DFT results

In$_5$P$_2$As$_2$Sb in R3m
functional: DFT (PBEsol)
elastic constant C44: 22.86 GPa
Poisson's ratio (Hill average): 0.301
Vickers hardness (empirical estimate): 3.870 GPa
longitudinal speed of sound in a polycrystal: 4.105 km/s
transverse speed of sound in a polycrystal: 2.192 km/s
elastic Debye temperature: 239.3 K

Cs2MgI2Br2 in I4/mmm
functional: PET-OMAD-S (machine-learned potential)
elastic constant C44: 1.54 GPa
highest zone-centre vibration of the computed cell: 197.7 cm⁻¹
energy of mixing from Cs2MgBr4 and Cs2MgI4 in the I4/mmm structure: -19.77 meV/atom
Poisson's ratio (Hill average): 0.338

CaAuAs in P6$_3$mc
functional: PET-OMAD-S (machine-learned potential)
elastic constant C44: 24.87 GPa
Poisson's ratio (Hill average): 0.266
longitudinal speed of sound in a polycrystal: 3.541 km/s
transverse speed of sound in a polycrystal: 1.998 km/s
elastic Debye temperature: 237.0 K

NaIBr$_2$ in P6$_3$/mmc
functional: DFT (PBEsol)
elastic constant C44: -0.28 GPa